Simulation summary

(001) MnFeCo₂ surface (P4/nmm, tetragonal) by r2SCAN => work function Φ 3.73 eV
VO2 (P4/nmm) by HSE06 => largest atomic magnetic moment 0.67 Bohr magnetons, saturation magnetization 0.00 T